Calculated properties

optB88-vdW//rev-vdW-DF2 predicts that the reaction Al(C2H5)(hfac)* → Al(C2H5)* + hfac* on Al-terminated θ-CuAl2(001) (hfac: hexafluoroacetylacetonate) (remark: the same calculation in rev-vdW-DF2 missed its lab check; no saddle was found on the path) has a barrier along the proposed path, relative to the adsorbed reactant of 1.25 eV. ωB97M-V/SMD//B3LYP-D4 with no outer waters gives the aqueous [Al(C$_{4}$H$_{4}$O$_{4}$)(H$_{2}$O)$_{5}$]⁺ ion (octahedral, singlet, ligand bound by 1 carboxyl O; ligand, in any protonation state: succinate) a q$_{IAO}$(Al) of 1.52 e, an intrinsic atomic orbital charge on the succinate ligand of -1.36 e, a mean IAO partial charge on the H₂O ligands of 0.17 e and an IAO charge on the most positive H of 0.458 e. PBE0-D3(BJ)//ωB97X-D3(BJ) predicts that H atom loss from gaseous InHF$_{2}$ to form InF$_{2}$ (remark: not checked against measurements) has a bond cleavage energy at 0 K of 2.77 eV. r²SCAN+rVV10//rev-vdW-DF2 gives the reaction Ti(CH3CH(CH3)OH)(CH3CH(CH3)O)3N* → Ti(CH3CH(CH3)O)3N* + CH3CH(CH3)OH* on N/Ti-terminated TiN(100) (remark: the same calculation in rev-vdW-DF2 missed its lab check) a forward activation barrier from the adsorbed reactant of 0.56 eV. DD-PBE0 predicts that an interstitial N2 molecule in amorphous InGaZnO4 (at a site beside a void where it rests at charge 0 as an N2 molecule, with N bonded to no metal, and N bonded to no metal, Fermi level at the conduction band minimum, against N2 gas) (remark: a learned potential made the glass; not checked against measurements; without dispersion; one site in one model; includes a lasting rearrangement of the glass) has an E$_{form}$, charge state 0 of 1.33 eV. r²SCAN+rVV10 predicts that a short-circuited metal-insulator-metal stack (metal: Pt(111), insulator: wurtzite ZnO(0001)) (film thickness 8 cation planes, face-centered cubic platinum strained in-plane to match the film, atomically sharp interfaces, single-domain state) (remark: not checked against measurements; carriers spilled into the film in r2SCAN+rVV10, so barriers and fields reflect a pinned band edge, not the interface) has a P$_{⊥}$ (E = 0, mid-film structure, vs. layered hexagonal) of 86.8 μC cm⁻² and an electric displacement at the centre of the film of 88.3 μC cm⁻². r2SCAN gives the antiphase boundary on (110) in GaP (F-43m) (after sliding sideways from the ideal structure, repeated every 29 Å) (remark: not checked against measurements) a calculated decrease in band gap of 0.512 eV, a ΔE$_{VBM}$ (E$_{VBM}$ minus that of the perfect crystal) of 0.409 eV and a conduction band offset relative to the perfect crystal (positive upward) of -0.103 eV. HSE06-D3(BJ)//r²SCAN+rVV10 predicts that trimethylamine adsorbed on amorphous Al$_{2}$O$_{3}$ with 7.2 OH/nm² (cell footprint 1.11 nm²) (remark: not checked against measurements; one patch of a glass that a learned potential made; the slab has a lower form) has an E$_{ads}$ of the molecule (negative = bound) of -1.35 eV. HISS gives a Si dangling bond (backed by two Ge and one O) near the interface of HfO2/SiO2 on Si0.75Ge0.25(001) strained to Si (0.4 Å into the Si0.75Ge0.25 from interface 4, the lower (001) face of Si0.75Ge0.25 against SiO2, total charge 0, reaction: Si-H + H2O → Si-OH + H2) (remark: one path at one site in one model; the products have a lower arrangement; not checked against measurements) an energy of the final state with respect to the neutral passivated site alone and a free H$_{2}$O molecule of -0.25 eV. B3LYP-D4/C-PCM gives the first intermediate in the aqueous cleavage of the Ge-O bond of Ge(OH)F2-OGe(OH)3 (a cluster model of GeO2) by F⁻ (3 further explicit waters, etchant at 1 mol/L, associative path; at this point: adduct) a Ge–O(leaving group) distance of 1.776 Å. rev-vdW-DF2//r²SCAN+rVV10 gives the removal of one surface atom as SiF4(g) on initially bare β-Si3N4(10-10), after replacing 6.0 N per nm² by 3 F each (1.32 nm² cell) (remark: not checked against measurements; a rebuilt layer, which a real surface needn't reach; an upper bound) a lowest removal energy found among the sites, with any ligands supplied by the surface of 2.79 eV. LC-ωPBE-D3(BJ)/SMD//B3LYP-D4 predicts that the oxidation of the germanium–hydrogen bond of GeF$_{3}$-H with H$_{2}$O$_{2}$ in aqueous medium (stepwise oxidation mechanism, 3 additional explicit waters, etchant concentration 1 mol/L) (remark: this method missed its lab check; ωB97M-V's barriers for Ge and SiGe are far above those from measured etch rates) has a ΔG‡(25 °C, largest rise from reactants or any earlier minimum) of 135.6 kJ mol⁻¹ and a log10(k$_{Eyring}$/s⁻¹) per bond at 25 °C with 1 mol/L etchant of -11.0. ωB97X-D3(BJ) predicts that gaseous PCl2(NHtBu)⁻ (doublet, in loosely held pieces, anion of: (tert-butylamino)dichlorophosphine) has a Hirshfeld charge q(P) of 0.11 e, a least positive Hirshfeld partial charge among the chlorine atoms of -0.69 e, a highest net charge on an individual chlorine atom from Hirshfeld population analysis of -0.22 e, a Hirshfeld spin density on P of 0.73, a lowest Hirshfeld spin population on a single Cl atom of 0.01 and a maximum Hirshfeld N$_{α}$ − N$_{β}$ on one Cl atom of 0.10. binary-encounter-Bethe (BEB) theory on Hartree-Fock orbitals with an ωB97M-V threshold gives gaseous In(CF3)2 (name: bis(trifluoromethyl)indium) (remark: not checked against measurements) a ⟨σ$_{ion}$ v⟩ for Maxwellian electrons at kT_e = 2 eV of 1.7e-16 m³/s, a ⟨σ$_{ion}$ v⟩ for Maxwellian electrons at kT_e = 3 eV of 1.2e-15 m³/s, a ⟨σ$_{ion}$ v⟩ for Maxwellian electrons at kT_e = 5 eV of 8e-15 m³/s and a ⟨σ$_{ion}$ v⟩ for Maxwellian electrons at kT_e = 10 eV of 5.1e-14 m³/s. ωB97M-V//ωB97X-D3(BJ) predicts that gaseous GeFBr (name: bromofluorogermylene) has a 2S+1 (ground state) of 1. RPBE ΔSCF on r²SCAN+rVV10 geometries predicts that a Cl atom (bonded to Si, and to Ir of the surface) of intact adsorbed SiMe3Cl on bare Ir(111) (coverage 0.98 per nm²) (remark: its lab check passed, but had no case like this; at best metastable, as a reacted form is lower) has a Cl 2p3/2 binding energy (referenced to the Fermi level, calibrated to one measured line) of 199.28 eV.